First-principles data

- CdHgTeSe(0 0 1) (I212121): r2SCAN+rVV10 (remark: may be polar) specific surface energy 0.92 J/m2
- Zn5Cu6Ge (P2/m): r2SCAN+rVV10 elongation of the equilibrium morphology 1.06, degree of flatness of the equilibrium particle shape 1.01, fractional area of the dominant set of symmetry-equivalent faces on the Wulff polyhedron 24 %, area-weighted mean surface energy from the Wulff construction 1.337 J/m2, energy of formation of a 5 nm nanocrystal 0.078 eV/atom, sphericity of the Wulff shape 0.92
- BaAs2O6 (C2/c): r²SCAN ΔE_f -1.91 eV/atom
- MgLa2Si2 (P4/mbm): r²SCAN (remark: +2.31 eV on another face) E_ads(H) − E_ads(S) (r2SCAN) 1.77 eV
- dimolybdenum nitride(0001) (P63/mmc): r²SCAN specific surface energy 2.55 J/m2
- scandium oxide (R-3c): SCAN density ρ 3.94 g/cm³ [observed: Sc2O3 (Ia-3): density 3.9 g/cm³]
- RuBiO4 (P21/c): HSE calculated energy band gap 1.35 eV
- GaHg2AgSe4 (I-42m): HSE calculated smallest valence-to-conduction band separation at the same k-point 0.60 eV, calculated E_g (with SOC) 0.51 eV
- Ti5Ge (Cmmm): r²SCAN ΔE_f -0.27 eV/atom
- DyBr2Cl (C2/m): r2SCAN+rVV10 density ρ 4.46 g/cm³, ΔE vs. competing phases 14 meV per atom
- Hf3Sc4O12 (P-1), Al at an interstitial site: the study of a defect (r2SCAN, against HSE06's band edges, with one trapped carrier's self-interaction removed) ΔE_f of the defect at midgap under optimal growth conditions for its formation -1.76 eV, interstitial formation energy at mid-gap (elemental reference) -2.11 eV
- CuBiS (P1): r²SCAN G-modulus 12 GPa, modulus of elasticity 33 GPa
- Sn15GeO32 (Fmmm): B3LYP total magnetic moment per atom 0.00 μ_B/atom
- magnesium germanium arsenide(1 1 0) (I-42d), against: GaAs: DD-RSH-CAM, as a correction to r2SCAN depth of the valence band maximum below the vacuum level from DD-RSH-CAM 5.42 eV, depth of the DD-RSH-CAM conduction band minimum below the vacuum level 3.73 eV
- Sn3Co2Te3 (R-3): r²SCAN G-modulus 56 GPa, modulus of elasticity 136 GPa
- MgGa2Te2S2 (R-3m): derived from HSE06+D3, and from the study of doping limits (r2SCAN+rVV10, against HSE06's band edges) separation of the n-type and p-type Fermi-level pinning energies 1.73 eV